How well do first-principles methods describe Sr3Ga2As4 (C2/c)?

Density. Calculations give 4.78 g/cm³ with r²SCAN, 4.8 g/cm³ with r2SCANh, 5.1 g/cm³ with LDA, 4.92 g/cm³ with HSEsol, 4.771 g/cm³ with HSE06 and 4.86 g/cm³ with r2SCAN+rVV10. In the lab it is 4.847 g/cm³ (single crystal, 200 K, calculated from X-ray cell).